Simulation summary

[PET-OMat-S (machine-learned potential)] IrGe (space group P21/c): lowest zone-centre optic mode frequency (negative when imaginary) = 76.89 cm-1
[SevenNet-0 (machine-learned potential)] NaBrF (space group I4/mmm): lowest zone-centre optic mode frequency (negative when imaginary) = 39.98 cm-1
[PET-OMAD-S (machine-learned potential)] Cs2GeClBr3 (space group Immm): lowest zone-centre optic mode frequency (negative when imaginary) = -96.31 cm-1
[GGA-PBEsol] hexagonal TiMo₂ (space group P6₃/mmc): lowest zone-centre optic mode frequency (negative when imaginary) = 99.07 cm-1
[PET-OMAD-S (machine-learned potential)] tetragonal HfZrInAl (space group P4mm): lowest zone-centre optic mode frequency (negative when imaginary) = 91.87 cm-1
[EAM (force field)] tetragonal Ti₆CoCu (space group I4/mmm): lowest zone-centre optic mode frequency (negative when imaginary) = 103.2 cm-1
[PET-OMat-S (machine-learned potential)] Co5AgCu (space group I4mm): lowest zone-centre optic mode frequency (negative when imaginary) = 74.82 cm-1
[PET-MAD-S 1.6 (machine-learned potential)] cubic Zr₂Pt₆B (space group Fm3̄m): lowest zone-centre optic mode frequency (negative when imaginary) = 53.06 cm-1
[PET-OMat-S (machine-learned potential)] Cr4AgHgSe8 (space group F-43m): lowest zone-centre optic mode frequency (negative when imaginary) = 61.24 cm-1
[PET-MAD-S 1.6 (machine-learned potential)] trigonal Sc₃As₂Se (space group P3̄m1): lowest zone-centre optic mode frequency (negative when imaginary) = 108.4 cm-1
[SevenNet-0 (machine-learned potential)] trigonal MgBeZn₄Se₆ (space group P3m1): lowest zone-centre optic mode frequency (negative when imaginary) = 31.50 cm-1
[PET-OMat-S (machine-learned potential)] trigonal PdAu₅Ga₂Bi₂ (space group P3m1) (remark: doubtful: it relaxed to a cell whose proportions differ from the given one's by over 8%): lowest zone-centre optic mode frequency (negative when imaginary) = 12.69 cm-1
[PET-OMAD-S (machine-learned potential)] triclinic Zn₂Sn₂HgTe₅ (space group P1): lowest zone-centre optic mode frequency (negative when imaginary) = 30.94 cm-1
[SevenNet-l3i5 (machine-learned potential)] tetragonal HfMn₂P₂ (space group I4/mmm) (remark: doubtful: it relaxed to a cell whose proportions differ from the given one's by over 8%): lowest zone-centre optic mode frequency (negative when imaginary) = 75.04 cm-1
[SevenNet-l3i5 (machine-learned potential)] trigonal MgCdZn₄Se₆ (space group P3m1): lowest zone-centre optic mode frequency (negative when imaginary) = 23.93 cm-1
[CHGNet 0.3.0 (machine-learned potential)] L10 NiFe (space group P4/mmm), ε_[110] = +2.25%, uniaxial: lowest zone-centre optic mode frequency (negative when imaginary) = 128.2 cm-1
[rev-vdW-DF2] hexagonal BaAlGe (space group P6̄m2): lowest zone-centre optic mode frequency (negative when imaginary) = 32.22 cm-1
[r²SCAN] tetragonal La₂MnPd₃P₄ (space group P4̄m2) (remark: not the ground state): lowest zone-centre optic mode frequency (negative when imaginary) = 59.29 cm-1
[GGA-PBEsol] tetragonal CaZnGa₃ (space group I4̄m2): lowest zone-centre optic mode frequency (negative when imaginary) = 60.88 cm-1
[SevenNet-0 (machine-learned potential)] triclinic AlGa₃Si₄O₁₄ (space group P1): lowest zone-centre optic mode frequency (negative when imaginary) = 115.4 cm-1
[PET-MAD-S 1.6 (machine-learned potential)] Cd3BeS2Te2 (space group Pmm2): lowest zone-centre optic mode frequency (negative when imaginary) = 29.42 cm-1
[PET-OMat-S (machine-learned potential)] Y2PdCu3Ga4 (space group P-4m2): lowest zone-centre optic mode frequency (negative when imaginary) = 67.19 cm-1
[MACE-MPA-0 (machine-learned potential)] Pb4Rh2Au2CN (space group I4/mmm): lowest zone-centre optic mode frequency (negative when imaginary) = -71.94 cm-1
[PET-OMat-S (machine-learned potential)] tetragonal Hg₂SnSiAs₄ (space group I4̄2m): lowest zone-centre optic mode frequency (negative when imaginary) = 22.11 cm-1
[PET-OMat-S (machine-learned potential)] tetragonal V₅Ru₄Ir (space group P4/mmm): lowest zone-centre optic mode frequency (negative when imaginary) = 42.88 cm-1
[SevenNet-0 (machine-learned potential)] rhombohedral ScInSe₂ (space group R3̄m): lowest zone-centre optic mode frequency (negative when imaginary) = 36.17 cm-1
[MACE-MPA-0 (machine-learned potential)] VWMoMn (space group P42/mmc): lowest zone-centre optic mode frequency (negative when imaginary) = 130.1 cm-1
[GGA-PBEsol] tetragonal MgCuP (space group P4/nmm): lowest zone-centre optic mode frequency (negative when imaginary) = 124.8 cm-1
[PET-OMat-S (machine-learned potential)] monoclinic YScTl₂Se₄ (space group P2/m): lowest zone-centre optic mode frequency (negative when imaginary) = 20.91 cm-1
[PET-MAD-S 1.6 (machine-learned potential)] ZnGa2SnN4 (space group Pm): lowest zone-centre optic mode frequency (negative when imaginary) = 109.0 cm-1
[MACE-MPA-0 (machine-learned potential)] tetragonal Mn₂CuSnS₄ (space group I4̄2m): lowest zone-centre optic mode frequency (negative when imaginary) = 62.48 cm-1
[GGA-PBEsol] orthorhombic Sc₅BiSe₄ (space group Immm): lowest zone-centre optic mode frequency (negative when imaginary) = 46.62 cm-1